Calculated properties

crystal & case & method & remark & log10(net TOF / s⁻¹) at 150 °C, without competing reactions & log10(net TOF / s⁻¹) at 250 °C, without competing reactions & log10(net TOF / s⁻¹) at 350 °C, without competing reactions & log10(net TOF / s⁻¹) at 450 °C, without competing reactions \\
\hline
dried amorphous SiO$_2$ surface exposing strained Si sites (free OH density 1.4 nm⁻²) & reaction SiHCl3 → SiCl3* + H*, supercell area 1.45 nm², p$_{gas}$ = 10 Pa & transition-state theory on rev-vdW-DF2//r2SCAN+rVV10 & this method missed its lab check on sticking probabilities; one patch of a glass that a learned potential made; the product can fall back, so it assumes a further step that takes 1 s; the slab has a lower form & -3.3 & -2.8 & -2.5 & -3.5 \\